DFT results

HSE06 hybrid DFT gives a (110) slab of ScCrO$_4$ (I4$_1$/amd) (4.8 Å thick film) a magnetic moment of 0.17 μB/atom. DFT (PBEsol) predicts that an O atom occupying a N lattice site in fluorite-type UN$_2$ (1 of 32 replaced) (remark: doubtful) has a net spin moment of the cell of 0.178 μB and a largest spin moment on one atom of 0.010 μB. HISS predicts that a (001) slab of Ca$_3$Y (P4/nmm) (21.5 Å thick film) (remark: doubtful: it includes the strain energy of another functional's geometry) has a surface energy of 0.45 J/m2. DFT (PBEsol) predicts that K$_6$H$_4$ClF (C2/m) has a transverse speed of sound in a polycrystal of 2.492 km/s and an elastic Debye temperature of 289.0 K. DFT (PBEsol) gives a (110) slab of Sc$_5$Sb$_4$S (I4/mmm) (8.6 Å thick film) a work function of 4.02 eV. vdW-DF-C09 gives a neutral Al vacancy in FeAlF6 (R-3) (32-atom cell, from the pure elements) (remark: doubtful: it includes the strain energy of another functional's geometry) a formation energy of 11.60 eV. MS2 predicts that a Sb atom occupying a Si lattice site (site 2 of 2) in BaSrMg$_2$Si$_2$ (P4mm) (1 of 16 replaced) (remark: doubtful: it includes the strain energy of another functional's geometry) has a substitution energy of -1.06 eV. DFT (PBEsol) predicts that neutral Mg on the Y site in Mg$_3$Y$_3$IrPt$_2$ (P31m) (27 atoms/cell) has a density of states within about 0.4 eV of the Fermi level of 0.600 states/eV per atom. HISS predicts that a (100) slab of V$_4$N$_3$ (I4/mmm) (8.1 Å thick film) has a work function of 3.31 eV. DFT (PBEsol) gives Sr2TeH2 (I4/mmm) (remark: doubtful) an electron effective mass of 0.37 m_e. r2SCAN meta-GGA predicts that a Mn atom occupying a Cu lattice site in Cu$_2$GaAlTe$_4$ (I$\bar{4}$2m) (1 of 8 replaced) (remark: doubtful: the moment doesn't fit the electron count, so bands are partly filled on this k-mesh) has a net spin moment of the cell of 4.75 μB and a largest spin moment on one atom of 4.422 μB. DFT (PBEsol) gives SrCoNi2 (R-3m) a formation energy of 0.06 eV/atom. r2SCAN+D3(BJ) gives a nanosheet of MgMoO$_4$ (C2/c) (1 monolayer) a formation energy of -2.41 eV/atom. SevenNet-0 (machine-learned potential) gives In$_2$Ga$_2$N$_3$As (P3m1) a lowest optical phonon at the zone centre (negative if imaginary) of 41.61 cm⁻¹. MACE-MPA-0 (machine-learned potential) gives a (11$\bar{2}$0) slab of CaZnSbH (R$\bar{3}$m) (4.3 Å thick film) a surface energy of 0.44 J/m2. DFT-LDA gives a (100) slab of CoAlGe (P4/nmm) (9.7 Å thick film) (remark: doubtful: it includes the strain energy of another functional's geometry) a surface energy of 1.65 J/m2. PBEsol+DMFT predicts that IrRh$_2$ (I4$_1$/amd) has a largest lasting moment of a d shell in the paramagnet of 0.106 μB, a largest instantaneous moment of a d shell of 1.304 μB and a mass enhancement of the quasiparticles of 1.129. HSE06 hybrid DFT gives the (110) surface of ScZrRuAg (P4mm) (4.5 Å film) (remark: doubtful: it includes the strain energy of another functional's geometry) a surface energy of 1.42 J/m2. HSE06 hybrid DFT predicts that Fe substituting for Si in SiO2 (I-42d) (6.25% Fe) has a computed gap between filled and empty levels of 2.359 eV, a net spin moment of the cell of 4 μB and a largest spin moment on one atom of 3.222 μB. r2SCAN+SOC predicts that a neutral vacant Ga site (site 2 of 2) in InGa$_3$N$_2$As$_2$ (Cmm2) (relative to the pure elements, supercell of 32 atoms) (remark: doubtful: it includes the strain energy of another functional's geometry) has a formation energy of 1.05 eV. N12 gives a (100) slab of Ba$_4$SbTe$_2$Cl (I4/mmm) (13.7 Å thick film) (remark: doubtful: it includes the strain energy of another functional's geometry) a surface energy of 0.23 J/m2. HSE06 hybrid DFT gives a (010) slab of Pd$_4$Au$_5$ (Immm) (8.5 Å thick film) (remark: doubtful: it includes the strain energy of another functional's geometry) a surface energy of 1.42 J/m2. HSE06+D3 gives a sheet of dehydroxylated pyrophyllite (Al2Si4O11) (P-1) (2 layers) a cleavage energy of 0.18 J/m2. r2SCAN meta-GGA predicts that a (0001) slab of Fe$_6$ZrGe$_4$ (R$\bar{3}$m) (19.7 Å thick film) (remark: not the ground state) has a work function of 5.14 eV.